DFT results

Q: What does DD-RSH-CAM give for Se on O's site in ZrO2 in P42/nmc (remark: this charge state isn't settled)?
A: The distance between Se and its nearest neighbor Zr in the -3 charge state is 2.54 angstrom, the Se dopant offset from the lattice site at q = -3 is 0.37 angstrom, the distance between Se and its nearest neighbor Zr in the -4 charge state is 2.55 angstrom and the Se dopant offset from the lattice site at q = -4 is 0.39 angstrom.